First-principles data

Calculations on Ge substituting for Ga in Hf5GaSb3 [P63/mcm] (1 in 4) with PBEsol yield a substitution energy of -0.29 eV.
With PBEsol, we obtain for substitutional vanadium on the cadmium site in monoclinic Cd2HgTe3 [C2, no. 5] (with 12.5% vanadium) a net μ_spin per cell of 3 μB and a maximum spin magnetic moment on a single atom of 2.527 μB.
Calculations on Ru2PN3 [Pm] with r²SCAN yield an electronic DOS in a window of about ±0.4 eV centered on the Fermi energy of 0.371 states/eV per atom.
Calculations on the (10-10) surface of Ca6NiAs2 [P-62m] (13.6 Å film) with r²SCAN yield a surface formation energy of 0.48 J/m^2.
Calculations on a neutral palladium vacancy in trigonal PdAuSnBi [P3m1, no. 156] (36-atom supercell, elemental reference states) with HSE06 (remark: doubtful: it includes the strain energy of another functional's geometry) yield a defect formation enthalpy ΔHf of 1.14 eV.
With HSE06, we obtain for the (110) tetragonal TiNb2As surface [I-4, no. 82] (film 14.4 angstroms in thickness) (remark: doubtful: it includes the strain energy of another functional's geometry) a surface formation energy of 1.77 J/m^2.
With HSE06, we obtain for neutral interstitial tungsten in trigonal Ta2NbWC2 [P3m1, no. 156] (24-atom supercell, elemental reference states) (remark: doubtful: it includes the strain energy of another functional's geometry) a defect formation enthalpy ΔHf of 8.77 eV.
Calculations on the (11-20) surface of PtPdNi2 [R-3m] (4.0 Å film) with HSE06 (remark: doubtful: it includes the strain energy of another functional's geometry) yield a surface formation energy of 1.85 J/m^2.
Calculations on a neutral cobalt vacancy (6-fold site) in tetragonal Co5NiSe8 [I-4m2, no. 119] (28-site supercell) with HSE06 (remark: doubtful: the cells may be in different spin or electronic states, so their differences needn't come from the stated change) yield an electronic DOS in a window of about ±0.4 eV centered on the Fermi energy of 0.320 states/eV per atom.
With PBEsol, we obtain for a neutral carbon vacancy in tetragonal Ti5CN4 [I4/mmm, no. 139] (50-site supercell) an electronic DOS in a window of about ±0.4 eV centered on the Fermi energy of 0.390 states/eV per atom.
With r2SCAN-L, we obtain for monoclinic ZrCoSi [P2_1/m, no. 11] (remark: doubtful: the average over energy may be far from the value at the Fermi level itself, and can even change the other way) an electronic DOS in a window of about ±0.4 eV centered on the Fermi energy of 0.690 states/eV per atom.
Calculations on triclinic Pt7Ni4 [P-1, no. 2] with r²SCAN yield an electronic DOS in a window of about ±0.4 eV centered on the Fermi energy of 0.944 states/eV per atom, an electron spin polarization in an energy window around EF of -46.14 % and a maximum spin magnetic moment on a single atom of 1.049 μB.